Within HSE, a defect of charge +2 consisting of holes self-trapped as a peroxide in an amorphous oxide of indium, gallium and zinc in the atomic ratio 2:1:3 (on atoms within a few Å of an O site at the VBM, initial bond lengths O–Zn 2.00, 2.00, 2.05 Å and O–In 2.14 Å) (remark: a learned potential made the glass; not checked against measurements, and a related check on crystals missed; one site in one model) is found to have a (0/+2) transition level below the conduction band of 1.41 eV and a (0/+2) transition level above the valence band of 0.83 eV.

C_P at the (111) intrinsic stacking fault in AlP (aluminium phosphide) (space group F4̄3m) (-1 charge state, referenced to the corresponding bulk site on the energetically favored side of the polar fault) was studied in PBEsol on rescaled r2SCAN geometries (VASP) (remark: not checked against measurements; uncertain by about 0.005 eV from the potential step across the fault), where its relative defect energy ΔE at a hexagonal (h) site 0.4 Å from the fault mid-plane towards the anion-polar face equals 0.030 eV, its relative energy of the site with local hexagonal stacking 2.8 Å from the fault midplane on the cation-face side equals 0.046 eV and its segregation energy E_seg (negative if favorable) in locally cubic stacking, 3.6 Å from the fault center on the anion-face side equals 0.013 eV.

the third intermediate in the aqueous cleavage of the Si-O bond of SiF3-OSi(OH)3 (a cluster model of SiO2) by water (helped by H2SO4) (3 further explicit waters, etchant at 1 mol/L, its parts already together, associative path; at this point: adduct) was studied in B3LYP-D4/C-PCM, where its Si–O_LG distance (LG: leaving group) equals 1.879 Å.

Within HSE, the (B_Mg–F_O) defect complex in rock-salt magnesia (lowest-energy structure taken separately for each charge) (remark: the supercell may bias an open shell's anisotropy; not checked against measurements) is found to have a Fermi level above EV at which the stable charge state changes between +2 and +1, for a hydrostatic volume change of -1.5% of 5.164 eV, a Fermi level above EV at which the stable charge state changes between +2 and +1, for a hydrostatic volume change of +1.5% of 5.237 eV, a thermodynamic transition level +2/+1 above the valence band edge for -2% biaxial strain on (001), in the most stable defect orientation of 5.093 eV, a thermodynamic transition level +2/+1 above the valence band edge for +2% biaxial strain on (001), in the most stable defect orientation of 5.240 eV, a Fermi level above EV at which the stable charge state changes between +2 and +1, for the lowest-energy defect orientation at -1% strain under uniaxial stress along [110] of 5.143 eV and a Fermi level above EV at which the stable charge state changes between +2 and +1, for the lowest-energy defect orientation at +1% strain under uniaxial stress along [110] of 5.158 eV.

Within rev-vdW-DF2//r2SCAN+rVV10, the reaction O-H* + Hf(OiPr)4 → O-Hf(OiPr)3* + iPrOH (Hf(OiPr)4 = tetraisopropoxohafnium) on SiOCH model surface of methylated a-SiO₂ (2.8 Si-CH₃/nm², 1.4 OH/nm²) (supercell area of 1.45 nm²) (remark: not checked against measurements; one patch of a glass that a learned potential made; the slab may have a lower form) is found to have a reaction energy before product desorption, relative to the separated reactants of -1.56 eV, a ΔE, separated reactants → separated products of -0.71 eV and a product desorption energy of 0.85 eV.

The reaction GeH4 → GeH3* + H* on Si₀.₅Ge₀.₅(100)-(2×1) with the dangling bond of each dimer atom saturated by one Cl (supercell area of 1.22 nm²) was studied in rev-vdW-DF2//r2SCAN+rVV10 (remark: r2SCAN+rVV10 missed its lab check on barriers; one random arrangement of the alloy), where its activation barrier from the adsorbed state equals 1.64 eV and its ΔETS (vs. separated reactants) equals 1.51 eV.

the reaction Ru(cymene)(chd)* → Ru(cyclo[C(CH(CH3)2)CHCHC(CH2)CHCH])(chd)* + H* on Ru(0001) precovered with 5.0 H per nm² (1.59 nm² cell, chd: 1,3-cyclohexadiene, cymene: p-cymene) was studied in harmonic transition-state theory on r2SCAN+rVV10//rev-vdW-DF2 (remark: the same calculation in rev-vdW-DF2 missed its lab check on clean surfaces' barriers; the search may have missed a lower arrangement of the layer; may be too fast, as any rise to the separated fragments isn't counted), where its log10 of the rate constant of the forward reaction in s⁻¹ at 200 °C equals 10.4, its log10 of the rate constant of the forward reaction in s⁻¹ at 300 °C equals 10.9 and its log10 of the rate constant of the forward reaction in s⁻¹ at 400 °C equals 11.3.

Within RPBE//rev-vdW-DF2, the reaction N₂* → 2 N* on Si-terminated CoSi₂(111) (remark: not checked against measurements; the surface itself rearranges) is found to have an energy of reaction with all species adsorbed separately of 1.88 eV.